Computed values

Within DFT-r2SCAN, the Σ5 (210)[001] symmetric tilt grain boundary in rock-salt TiN (remark: not checked against measurements) is found to have a grain boundary energy (γ_gb) of 1.81 J/m² and an area-normalised excess volume of 0.96 angstrom.

the Σ17 (223)[1-10] symmetric tilt grain boundary in fluorite NiSi2 was studied in DFT-PBEsol (remark: not checked against measurements; a lower structure may exist; may depend on the cell's size), where its GBE (grain boundary energy) equals 0.890 J/m².

the asymmetric 51.7° grain boundary (6 -8 5)/(2 0 -1) (Σ25) in L12 Al3Sc was studied in RPBE (remark: not checked against measurements), where its grain boundary energy (γ_gb) equals 0.92 J/m².

the Σ5 (430)/(100)[001] asymmetric tilt grain boundary in diamond-cubic Ge was studied in DFT-HSE06 (remark: not checked against measurements), where its GBE (grain boundary energy) equals 0.354 J/m².

Within RPBE, the Σ37 (750)[001] symmetric tilt grain boundary in bcc Mo (remark: the same calculation in r2SCAN missed its lab check) is found to have a GBE (grain boundary energy) of 1.557 J/m².

the (10-12) twin boundary in WC-type MoP was studied in RPBE (remark: not checked against measurements), where its GBE (grain boundary energy) equals 1.189 J/m².

the Σ5 (110)/(7-10)[001] asymmetric tilt grain boundary in bcc W was studied in RPBE (remark: the same calculation in r2SCAN missed its lab check), where its GBE (grain boundary energy) equals 2.569 J/m².

Within DFT-r2SCAN, the Σ51 (551)[1-10] symmetric tilt grain boundary in rock-salt TaC (remark: not checked against measurements) is found to have a grain boundary energy (γ_gb) of 1.937 J/m² and an area-normalised excess volume of 0.23 angstrom.

the (212) twin boundary of MnP-structured NiSi was studied in RPBE (remark: not checked against measurements), where its GBE (grain boundary energy) equals 0.921 J/m².

the Σ7 (321)[-111] symmetric tilt grain boundary in CsCl-type NiAl was studied in DFT-PBEsol (remark: not checked against measurements), where its GBE (grain boundary energy) equals 1.028 J/m².

the asymmetric 48.9° grain boundary (1 -4 0)/(-10 -2 7) (Σ51) in fluorite CoSi2 was studied in DFT-PBEsol (remark: not checked against measurements), where its grain boundary energy (γ_gb) equals 1.36 J/m².

the Σ83 (119)[1-10] symmetric tilt grain boundary in rock-salt TiC was studied in DFT-PBEsol (remark: not checked against measurements; a lower structure may exist), where its GBE (grain boundary energy) equals 2.084 J/m².

Within DFT-r2SCAN, the (314) twin boundary in WSi2 with the C11b structure (remark: not checked against measurements) is found to have a grain boundary energy (γ_gb) of 2.15 J/m² and an area-normalised excess volume of 0.24 angstrom.

Within RPBE, the asymmetric 45.0° grain boundary (4 -4 1)/(-1 -14 10) (Σ99) in CsCl-type RuAl (remark: not checked against measurements) is found to have a grain boundary energy (γ_gb) of 1.59 J/m².

Within DFT-PBEsol, the asymmetric 35.4° grain boundary (1 -4 1)/(-11 -4 5) (Σ27) in CsCl-type RhAl (remark: not checked against measurements) is found to have a grain boundary energy (γ_gb) of 1.71 J/m².

Re (hcp) bicrystal with a (22-43) symmetric tilt boundary, rotation axis [1-100] was studied in DFT-PBEsol (remark: the same calculation in r2SCAN missed its lab check; may depend on the cell's size), where its GBE (grain boundary energy) equals 1.736 J/m².

the Σ5 (210)[001] symmetric tilt grain boundary in rutile SnO2 was studied in DFT-PBEsol (remark: not checked against measurements; may depend on the cell's size), where its GBE (grain boundary energy) equals 1.253 J/m².

the Σ17 (334)[1-10] symmetric tilt grain boundary in CsCl-type IrAl was studied in DFT-r2SCAN (remark: not checked against measurements), where its grain boundary energy (γ_gb) equals 1.595 J/m² and its area-normalised excess volume equals 0.48 angstrom.

the twin boundary with (413) boundary plane in MoSi2 (C11b structure) was studied in RPBE (remark: not checked against measurements), where its GBE (grain boundary energy) equals 1.985 J/m².

Within DFT-r2SCAN, the Σ49 (853)[-111] symmetric tilt grain boundary in bcc Ta (remark: this method missed its lab check) is found to have a grain boundary energy (γ_gb) of 1.102 J/m² and an area-normalised excess volume of 0.06 angstrom.

the asymmetrical tilt grain boundary Σ3 (77-5)/(-1 -1 11), rotation axis [1-10], in fcc Rh was studied in DFT-r2SCAN (remark: this method missed its lab check), where its grain boundary energy (γ_gb) equals 1.245 J/m² and its area-normalised excess volume equals 0.21 angstrom.

Within DFT-PBEsol, a twin boundary on the (20-23) plane of WC-structure WC (remark: not checked against measurements) is found to have a GBE (grain boundary energy) of 3.302 J/m².

Within DFT-r2SCAN, the Σ37 (43-70) twin boundary in WC-type TaN (remark: not checked against measurements) is found to have a GBE (grain boundary energy) of 2.202 J/m² and an excess volume normalized by grain boundary area of 0.18 angstrom.

Within RPBE, the Σ13 (001) twist grain boundary in fcc Cu (remark: the same calculation in r2SCAN missed its lab check) is found to have a GBE (grain boundary energy) of 0.610 J/m².